DFT results

GGA-PBEsol gives C substituting for B in DyRu3B2 (space group P6/mmm) (1 in 12) a lattice constant a of 5.449 Å, a c of 2.969 Å, an average distance from the impurity site to the 6 nearest atoms of 2.113 Å and a change in average atomic volume of -0.323 %.
r2SCAN+D3(BJ) gives ordered In₀.₈₇₅Ga₀.₁₂₅Te₀.₃₇₅Se₀.₆₂₅ (space group P3m1, No. 156) a lattice constant a of 4.102 Å and a c of 34.39 Å.
r²SCAN gives CdNa₂Br₄ (space group Cmmm, No. 65) a lattice constant a of 8.453 Å, a b-axis length of 11.84 Å and a c of 4.103 Å.
r²SCAN predicts that FeCo4Ni (space group P3m1) has a lattice constant a of 2.470 Å, a c of 12.33 Å, a density of 8.927 g/cm³, an average nearest-neighbor distance of 2.467 Å and a minimum nearest-neighbour distance of 2.464 Å.